{"compound": "indium aluminum arsenide In3AlAs4", "space_group": "P1, triclinic", "system": "Cm order with 42% unlike pairs", "method": "LDA", "atomic volume [Å³/atom]": 26}
{"compound": "Th2Zn17 intermetallic", "space_group": "R-3m, rhombohedral", "method": "MACE-MPA-0 (machine-learned potential)", "lowest zone-center optical phonon frequency (negative if imaginary) [cm^-1]": 63.66}
{"compound": "LiAgTa2O6", "space_group": "R3", "system": "-3% biaxial strain in the (0001) plane", "method": "MACE-MPA-0 (machine-learned potential)", "strain energy [meV atom⁻¹]": 16.60, "mean biaxial stress (tension positive) [GPa]": -7.841}
{"compound": "iron triiodide", "space_group": "P63/mcm, hexagonal", "method": "r²SCAN", "calculated band gap Eg [eV]": 0.0}
{"compound": "aluminum scandium nitride Al2ScN3", "space_group": "P3m1, trigonal", "system": "+4.5% uniaxial strain along [1-100]", "method": "vdW-DF2", "remark": "doubtful", "hole effective mass (harmonic mean over directions) [m₀]": 2.453}
{"compound": "barium strontium vanadium oxide BaSr4V5O15", "space_group": "P4/mmm, tetragonal", "method": "PBE+U", "maximum local spin moment [μB]": 1.250}
{"compound": "gold manganese vanadium oxide AuMn2VO4", "space_group": "Pmmm, orthorhombic", "method": "r²SCAN", "DOS within ~0.2 eV of EF [states/eV per atom]": 0.344, "spin polarisation of the electronic states near the Fermi level [%]": 58.10, "maximum local spin moment [μB]": 4.472}
{"compound": "GaSn11 intermetallic", "space_group": "Cm, monoclinic", "system": "-2.4% biaxial strain in the (001) plane", "method": "GGA-PBEsol", "distance from gallium to the furthest atom in its first coordination sphere [Å]": 3.412, "relative change in the (001) interplanar spacing [%]": 2.523}